Sr2PtPd3Ga4 in P-4m2, tetragonal, neutral antisite Pt on the Ga sublattice (site 1 of 3), 30 atoms per supercell, pure elements as reference by PET-OMat-S (machine-learned potential) → energy of formation 0.21 eV
SrPt4Sb6 in C2/c by TPSS (remark: doubtful: it includes the strain energy of another functional's geometry) → formation energy per atom -0.56 eV/atom
ilmenite CdSnO3 in R-3, S substituting for O, 1 in 24 by BLYP (remark: doubtful: it includes the strain energy of another functional's geometry) → ΔE_sub 2.55 eV
Sr2WO5 in C2, monoclinic by MACE-MPA-0 (machine-learned potential) → bulk modulus B0 56 GPa
Fe4Pt in I4/m, tetragonal, (110) slab, film 13.8 angstroms in thickness by PBEsol → surface energy per unit area 2.95 J/m2
PuRh2 in Fd-3m, cubic, Pd dopant on a Rh site, site fraction 1/16 by HSE06 (remark: doubtful: it includes the strain energy of another functional's geometry) → ΔE_sub -5.64 eV
Ge5SSe3Te in R3m, rhombohedral by r2SCAN → hole eff. mass (directional harmonic avg.) 0.393 m_e
Pd4Al7Co in Fd-3m, far pair by PBEsol → density of states within about 0.4 eV of the Fermi energy 0.583 states/eV per atom, spin polarization P close to the Fermi level -34.29 %, net spin magnetic moment per cell 2.321 Bohr magnetons, maximum atom-resolved spin moment 1.397 Bohr magnetons
Ge7Si3 in I-4m2, tetragonal, neutral Si monovacancy (site 1 of 2), calculated in a cell of 50 atoms by PBE0 (remark: doubtful) → computed largest energy gap near the Fermi level 0.307 eV, net spin magnetic moment per cell 2 Bohr magnetons, maximum atom-resolved spin moment 0.135 Bohr magnetons
Zr2Sn3Se10 in C2/m, monoclinic by HSE06+D3(BJ) → computed largest energy gap near the Fermi level 1.130 eV, computed energy gap between occupied and unoccupied states 1.130 eV
CaLa3Te4 in Cmmm, orthorhombic, neutral Ca monovacancy, calculated in a cell of 32 atoms by HSE06 → density of states within about 0.4 eV of the Fermi energy 0.431 states/eV per atom
SnC2O4 in C2/c, monoclinic by r2SCAN+rVV10 → computed largest energy gap near the Fermi level 2.826 eV, computed energy gap between occupied and unoccupied states 2.826 eV
Y3Ir2In4 in P-6, hexagonal, Au dopant on an Ir site (next to 3 In and 6 Y), 25% Au doping by r2SCAN → average bond length at the dopant site (9 nearest neighbors) 3.013 angstrom, atomic volume change ΔΩ/Ω0 1.415 %
TiNb2Si2 in P4/mbm, (101) surface, 9.2 Å film by vdW-DF2 → density of states within about 0.2 eV of the Fermi energy 0.600 states/eV per atom
Eu2OI2 in Ibam, orthorhombic, N dopant on an O site, site fraction 1/6 by PBEsol → net spin magnetic moment per cell 83 Bohr magnetons, maximum atom-resolved spin moment 6.659 Bohr magnetons
γ-H4NBr, 2D form, thickness of 2 layers by mBEEF → CBM effective mass 0.47 m_e